Simulation summary

| formula | symmetry | case | method | remark | substitution energy [eV] |
|---|---|---|---|---|---|
| Y2RuAgC | P4/mmm | La substituting for Y, 1 in 12 | r2SCAN | - | 0.52 |
| orthorhombic La$_2$PtNi$_4$Sb$_3$ | C222 | cadmium replacing antimony (5-fold site), 1 in 9 | r2SCAN | - | 1.87 |
| cubic ScAu$_2$Zn | Fm$\bar{3}$m | tantalum replacing scandium, 1 in 8 | HSE06 | - | 2.32 |
| trigonal ordered In$_{1.5}$Ga$_{1.5}$N$_2$As | P3m1 | cobalt replacing gallium (site 2 of 3), 1 in 9 | PBEsol | - | 1.82 |
| Re1 S7 Se1 W3 | P3m1, no. 156 | tellurium replacing sulfur (site 7 of 7), 1/21 substitution | r2SCAN+rVV10 | - | 1.61 |
| CaAgBi | Cmc21 | Mg substituting for Ag, 1 in 8 | HSE06 | doubtful: it includes the strain energy of another functional's geometry | 0.52 |
| permingeatite (Cu$_3$SbSe$_4$) | - | rhenium replacing antimony, 1 in 4 | r2SCAN | - | 0.97 |
| tetragonal tantalum arsenide | I4$_1$md | tungsten replacing arsenic, 1 in 18 | PET-OMat-S (machine-learned potential) | - | 4.14 |